## RhMoNbTa (P4mm)
r2SCAN results
electrons per atom (filled shells, Rh 4d): 8.2
band centre from the Fermi level (filled shells, Rh 4d): -3.46 eV

## C6H8Li2O10S2 (P-1)
r²SCAN+rVV10 results
electrons per atom (filled shells, H 1s): 0.4
band centre from the valence band top (filled shells, H 1s): -7.15 eV
electrons per atom (filled shells, C 2p): 2.8
band centre from the valence band top (filled shells, C 2p): -5.08 eV
electrons per atom (filled shells, O 2p): 4.9
band centre from the valence band top (filled shells, O 2p): -4.06 eV

## L12 TiAl3 (Pm-3m)
r2SCAN results
electrons per atom (filled shells, Ti 3d): 3.2
band centre from the Fermi level (filled shells, Ti 3d): -2.14 eV
electrons per atom (filled shells, Al 3p): 2.2
band centre from the Fermi level (filled shells, Al 3p): -4.29 eV

## nisbite (NiSb2)
r2SCAN results
electrons per atom (filled shells, Ni 3d): 8.9
band centre from the Fermi level (filled shells, Ni 3d): -2.52 eV
electrons per atom (filled shells, Sb 5s): 1.8
band centre from the Fermi level (filled shells, Sb 5s): -9.49 eV
electrons per atom (filled shells, Sb 5p): 3.3
band centre from the Fermi level (filled shells, Sb 5p): -3.39 eV

## C10H8CdN2O2S2 (P2_1/c)
r²SCAN+rVV10 results
electrons per atom (filled shells, N 2p): 2.4
band centre from the valence band top (filled shells, N 2p): -6.90 eV
electrons per atom (filled shells, H 1s): 0.7
band centre from the valence band top (filled shells, H 1s): -6.37 eV
electrons per atom (filled shells, Cd 4d): 10
band centre from the valence band top (filled shells, Cd 4d): -7.21 eV

## SmLaNBr3 (C2/m)
r²SCAN+rVV10 results
electrons per atom (filled shells, N 2p): 4.0
band centre from the valence band top (filled shells, N 2p): -0.96 eV
electrons per atom (filled shells, Br 4p): 5.3
band centre from the valence band top (filled shells, Br 4p): -2.62 eV

## ordered LaSb0.75As0.25 (Cmmm)
r²SCAN+rVV10 results
electrons per atom (filled shells, La 5d): 1.9
electrons per atom (filled shells, La 4f): 0.2
band centre from the Fermi level (filled shells, La 4f): -1.17 eV
electrons per atom (filled shells, Sb 5s): 1.5
band centre from the Fermi level (filled shells, Sb 5s): -8.40 eV
electrons per atom (filled shells, Sb 5p): 3.8

## Bi2RhTi4 (I4/mcm)
r2SCAN results
electrons per atom (filled shells, Ti 3d): 2.9
band centre from the Fermi level (filled shells, Ti 3d): -1.65 eV
electrons per atom (filled shells, Rh 4d): 8.2
band centre from the Fermi level (filled shells, Rh 4d): -3.61 eV
electrons per atom (filled shells, Bi 6s): 1.7
band centre from the Fermi level (filled shells, Bi 6s): -11.37 eV